RPBE-D3(0) on r²SCAN+rVV10 geometries predicts that one N atom on free-standing monolayer h-BN, single B vacancy with 3 rim atoms replaced by O (remark: barely checked against measurements; bonds of the sheet break open; a lower state that displaces an atom of the sheet isn't counted) has an energy relative to ½ N2 (at its deepest site) of 4.26 eV and an energy relative to an adatom on the pristine sheet (at its deepest site) of -0.36 eV.
HSE06-D3(BJ) on r²SCAN+rVV10 geometries gives one N atom on free-standing graphene with a Stone-Wales defect (remark: barely checked against measurements; bonds of the sheet break open; new bonds form within the sheet) an energy relative to ½ N2 (at its deepest site) of 1.38 eV and an energy relative to an adatom on the pristine sheet (at its deepest site) of -3.08 eV.